Computed values

Within r2SCAN+rVV10, a free-standing (10-10) film of 13 cation layers cut from α (corundum, R-3c) Ga2O3 (indexed on a 5.0 × 5.0 × 13.4 Å cell, bare) (remark: not checked against measurements) is found to have a mean bond length in cation layer 7 (counted from the surface, mean of both faces) of 1.982 Å.